Relaxed structures from a DFT study of one HF molecule on free-standing graphene with a trivacancy

They can include metastable forms, forms that only their symmetry keeps from distorting, and reference structures, such as a clean host or a free molecule. Many lattices were held, and may come from another functional. Learned potentials proposed many of the starting structures, and made any amorphous part.

A sheet (69 C, 1 F and 1 H atoms, net moment 1 μB), relaxed in r2SCAN+rVV10:
71
Lattice="14.7365 0 0 -7.3683 12.7622 0 0 0 14" pbc="T T F"
C 4.907 0.11 0.002
C 7.368 0.122 0.003
C 9.827 0.112 0.002
C 2.399 1.363 0.001
C 12.336 1.369 0.001
C 4.905 1.524 0.002
C 7.368 1.55 0.002
C 9.832 1.524 0.002
C 0.001 1.601 0
C -1.228 2.186 0.001
C 1.227 2.185 0.001
C 3.644 2.161 0.002
C 11.09 2.164 0.002
C 6.136 2.257 0.002
C 8.598 2.258 0.002
C -1.236 3.631 0.002
C 1.239 3.631 0.002
C 3.673 3.624 0.002
C 11.064 3.627 0.002
C 6.143 3.685 0.002
C 8.594 3.686 0.002
C 0 4.331 0.002
C -2.462 4.356 0.002
C 2.461 4.356 0.002
C 4.904 4.38 0.002
C 7.368 4.415 0.002
C 9.831 4.382 0.002
C -2.468 5.789 0.002
C 0.001 5.762 0.002
C 2.47 5.787 0.002
C 4.927 5.833 0.002
C 9.812 5.833 0.002
C 7.369 5.863 0.002
C -3.696 6.529 0.002
C -1.227 6.478 0.002
C 1.228 6.478 0.002
C 3.696 6.528 0.002
C 6.155 6.595 0.002
C 8.581 6.596 0.001
C -1.223 7.9 0.003
C 1.228 7.901 0.003
C -3.7 7.964 0.002
C 3.701 7.963 0.002
C 6.173 8.072 0.001
C 8.567 8.072 0.001
C -2.449 8.62 0.002
C 0.001 8.61 0.003
C 2.451 8.619 0.002
C -4.925 8.73 0.002
C 4.926 8.729 0.002
C 7.369 8.89 0.001
C -2.429 10.035 0.002
C 0.001 10.038 0.003
C 2.434 10.035 0.002
C -4.904 10.163 0.001
C 4.909 10.161 0.002
C 7.371 10.534 0.001
C -3.624 10.741 0.002
C 3.626 10.742 0.002
C -1.211 10.751 0.003
C 1.213 10.751 0.003
C -5.975 11.135 0.001
C 5.983 11.122 0.001
C -3.678 12.143 0.002
C 3.678 12.145 0.002
C -1.223 12.169 0.003
C 1.224 12.17 0.003
C -4.996 12.65 0.001
C 4.988 12.658 0.001
F -6.433 12.203 5.2
H -6.2 11.664 5.921

A sheet (69 C, 1 F and 1 H atoms, net moment 2 μB), relaxed in r2SCAN+rVV10:
71
Lattice="14.7365 0 0 -7.3683 12.7622 0 0 0 14" pbc="T T F"
F -0.07 0.369 6.425
C -0.055 1.657 6.826
C 12.222 1.599 6.948
C -1.272 2.311 6.932
C 12.131 0.237 6.971
C 1.182 2.21 7.112
C 10.999 2.306 7.096
C -1.251 3.708 7.128
C 9.788 0.161 7.214
C 2.351 1.366 7.249
C 9.785 1.579 7.182
C 1.207 3.645 7.233
C 11.017 3.718 7.176
C -2.48 4.415 7.199
C -0.007 4.38 7.214
C 3.655 12.216 7.164
C 7.35 0.14 7.329
C 4.868 1.52 7.346
C 7.335 1.561 7.312
C 3.606 2.16 7.31
C 6.101 2.256 7.335
C 8.557 2.283 7.259
C 3.641 3.617 7.317
C 6.112 3.676 7.331
C 8.564 3.702 7.274
C 2.437 4.358 7.314
C 4.877 4.366 7.338
C 7.34 4.405 7.319
C 9.795 4.42 7.256
C -2.462 5.823 7.288
C 0.008 5.801 7.297
C 2.459 5.788 7.342
C 7.36 5.834 7.34
C 9.81 5.838 7.31
C -3.689 6.535 7.325
C -1.216 6.511 7.318
C 1.238 6.508 7.341
C 8.588 6.553 7.34
C 2.49 10.078 7.342
C 1.248 10.78 7.334
C 3.707 10.793 7.308
C 1.211 12.199 7.302
C -4.989 12.659 7.335
C 4.893 0.111 7.367
C 4.909 5.807 7.353
C 3.688 6.515 7.357
C 6.146 6.551 7.361
C -1.202 7.925 7.364
C 1.252 7.932 7.366
C 3.709 7.945 7.365
C -3.671 7.952 7.37
C 6.181 7.998 7.377
C 8.611 7.984 7.363
C -2.425 8.628 7.383
C 0.027 8.638 7.371
C -4.893 8.675 7.381
C 2.482 8.65 7.369
C 4.94 8.673 7.377
C 7.423 8.746 7.374
C -2.405 10.04 7.398
C -4.863 10.101 7.392
C 0.032 10.062 7.368
C 4.964 10.099 7.39
C 7.468 10.237 7.406
C -3.605 10.732 7.401
C -1.191 10.764 7.382
C -5.962 10.963 7.383
C -3.688 12.135 7.382
C -1.232 12.178 7.367
C 6.187 10.799 7.472
H 6.116 11.875 7.575

A sheet (69 C, 1 F and 1 H atoms, net moment 1 μB), relaxed in r2SCAN+rVV10:
71
Lattice="14.7365 0 0 -7.3683 12.7622 0 0 0 14" pbc="T T F"
C 4.912 0.105 5.693
C 7.372 0.117 5.693
C 9.832 0.107 5.694
C 2.407 1.359 5.7
C 12.338 1.365 5.7
C 4.91 1.519 5.692
C 7.373 1.545 5.692
C 9.836 1.519 5.693
C 0.005 1.6 5.743
C -1.227 2.182 5.712
C 1.235 2.181 5.712
C 3.651 2.157 5.695
C 11.093 2.16 5.696
C 6.141 2.252 5.692
C 8.602 2.253 5.693
C -1.232 3.627 5.708
C 1.244 3.627 5.708
C 3.679 3.62 5.698
C 11.068 3.622 5.698
C 6.148 3.68 5.694
C 8.599 3.681 5.694
C 0.005 4.325 5.708
C -2.458 4.351 5.702
C 2.466 4.351 5.702
C 4.909 4.375 5.696
C 7.373 4.409 5.694
C 9.835 4.376 5.697
C -2.464 5.783 5.702
C 0.006 5.758 5.704
C 2.475 5.782 5.701
C 4.932 5.828 5.697
C 9.816 5.828 5.698
C 7.373 5.858 5.696
C -3.691 6.523 5.7
C -1.223 6.473 5.703
C 1.233 6.473 5.702
C 3.701 6.523 5.699
C 6.16 6.589 5.697
C 8.585 6.59 5.697
C -1.219 7.895 5.701
C 1.233 7.895 5.701
C -3.695 7.958 5.699
C 3.706 7.957 5.699
C 6.177 8.065 5.697
C 8.571 8.065 5.697
C -2.445 8.614 5.7
C 0.005 8.604 5.7
C 2.455 8.614 5.699
C -4.921 8.724 5.698
C 4.931 8.722 5.698
C 7.374 8.883 5.697
C -2.425 10.03 5.697
C 0.006 10.033 5.698
C 2.438 10.03 5.697
C -4.9 10.156 5.697
C 4.914 10.155 5.697
C 7.375 10.523 5.697
C -3.62 10.736 5.696
C -1.207 10.746 5.696
C 1.217 10.746 5.696
C 3.631 10.737 5.696
C -5.973 11.123 5.697
C 5.989 11.111 5.697
C -3.673 12.138 5.694
C 3.683 12.139 5.695
C -1.219 12.163 5.694
C 1.229 12.165 5.694
C -4.988 12.647 5.696
C 4.99 12.655 5.697
H 0.004 0.597 7.453
F -0.028 0.2 8.308

A sheet (69 C, 1 F and 1 H atoms, net moment 1 μB), relaxed in r2SCAN+rVV10:
71
Lattice="14.7365 0 0 -7.3683 12.7622 0 0 0 14" pbc="T T F"
C 4.898 0.129 0.011
C 7.358 0.14 0.011
C 9.817 0.13 0.011
C 2.39 1.388 0
C 12.327 1.387 0.009
C 4.895 1.543 0.007
C 9.823 1.542 0.01
C -0.008 1.619 0
C 7.359 1.568 0.01
C -1.237 2.203 0.007
C 1.218 2.205 0.001
C 3.635 2.182 0.003
C 11.081 2.181 0.01
C 6.126 2.275 0.007
C 8.588 2.275 0.01
C -1.245 3.648 0.009
C 3.663 3.644 0.003
C 11.054 3.644 0.01
C 1.229 3.651 0.005
C 6.133 3.703 0.006
C 8.584 3.704 0.009
C -0.01 4.349 0.008
C -2.471 4.374 0.011
C 2.451 4.375 0.004
C 4.894 4.399 0.004
C 7.358 4.432 0.007
C 9.821 4.399 0.01
C -2.478 5.806 0.012
C -0.009 5.78 0.01
C 2.46 5.806 0.006
C 4.917 5.851 0.005
C 7.359 5.881 0.006
C 9.802 5.851 0.01
C -3.706 6.546 0.012
C -1.238 6.496 0.012
C 1.218 6.496 0.009
C 3.685 6.546 0.006
C 6.145 6.612 0.005
C 8.571 6.614 0.008
C -1.234 7.918 0.014
C 1.217 7.919 0.011
C -3.71 7.981 0.014
C 3.69 7.98 0.007
C 6.161 8.088 0.004
C 8.556 8.089 0.008
C -2.459 8.638 0.015
C -0.01 8.628 0.013
C 2.44 8.637 0.009
C -4.935 8.747 0.013
C 4.915 8.745 0.005
C 7.357 8.906 0.005
C -2.439 10.053 0.015
C -0.009 10.056 0.014
C 2.423 10.053 0.01
C -4.913 10.18 0.014
C 4.897 10.177 0.006
C 7.353 10.546 0.002
C -3.634 10.76 0.014
C -1.222 10.769 0.014
C 1.202 10.769 0.012
C 3.616 10.76 0.009
C -5.989 11.148 0.008
C 5.971 11.136 0.005
C -3.687 12.161 0.01
C -1.233 12.187 0.013
C 1.214 12.188 0.012
C 3.669 12.162 0.009
C -5.001 12.674 0.002
C 4.977 12.676 0.008
H -6.327 12.256 1.887
F -6.741 12.625 2.644
